* Sr3Ag2Zn2P4 (space group P-3m1), P-site Sb (Sb_P) (3-fold site), 1 out of 12: HSE06 ΔE_sub 0.5 eV